First-principles data

crystal; space group; theory; refractive index in r2SCAN; birefringence in r2SCAN; expt.
LuBi2O4Cl; P4/mmm; r2SCAN, on the structure from HSE06, of the electrons alone, at long wavelengths; 2.250; 0.134; -
geikielite (MgTiO3); R-3; r2SCAN, on the structure from HSE06, of the electrons alone, at long wavelengths; 2.088; 0.268; refractive index = 2.19 (geikielite (hexagonal), mean index)
Li2CdZnSb2; P-4m2; r2SCAN, on the structure from r2SCAN+rVV10, of the electrons alone, at long wavelengths; 3.902; 0.024; -
BiTaOF6; Pnma; r2SCAN, on the structure from r2SCAN, of the electrons alone, at long wavelengths; 1.757; 0.301; -